First-principles data

## ordered Hf0.25Zr0.75N in P-6m2, hexagonal
r2SCAN results
E_f: -1.89 eV atom⁻¹

## ordered Cd0.25Hg0.75S in Cm, monoclinic
PBEsol results
E_f: -0.28 eV atom⁻¹

## ordered Sn0.875Si0.125 in P-43m, cubic
PBEsol results
E_f: 0.05 eV atom⁻¹

## defect chalcopyrite cadmium gallium telluride
r2SCAN results
remark: doubtful: it includes the strain energy of another functional's geometry
E_f: -0.46 eV atom⁻¹

## KAuTe in P63/mmc
LDA results
E_f: -0.66 eV atom⁻¹

## IrNb in P4/mmm, tetragonal
PET-OMAD-S (machine-learned potential) results
E_f: -0.52 eV atom⁻¹

## cadmium metaarsenate in P-31m, trigonal
PBEsol results
E_f: -1.36 eV atom⁻¹

## CaMg2Bi2 in P-3m1
LDA results
E_f: -0.62 eV atom⁻¹